InP(100) [F$\bar{4}$3m]/MgO(100) [Fm$\bar{3}$m] interface by r2SCAN+rVV10 -> ideal work of separation 0.699 J m-2, shortest interatomic distance across the interface 2.27 Å, interface dipole 1.22 eV
a-SiO$_{1.71}$N$_{0.19}$ deposited on GaN by r²SCAN (remark: a learned potential made the glass) -> gate dielectric density 2.29 g/cm³, optical permittivity of the dielectric 2.27
Au(111) on a MoN-ended δ-MoN-type MoN(11$\bar{2}$0) substrate by r2SCAN+rVV10 -> ideal work of separation 2.28 J m-2, W$_{adh}$ (upper limit 2 × metal surface energy) 2.28 J m-2, contact angle 30.2 °, interlayer distance at the interface 2.42 Å
YSb contact to InP(110) by r2SCAN with HSE06 band edges (remark: this method failed a lab check: a barrier's change between two contacts on one III–V crystal; this method failed a lab check: a barrier's change between two nitrides or other such compounds on Si or Ge) -> φ$_{Bn}$ -0.0515 eV, φ$_{Bp}$ 1.39 eV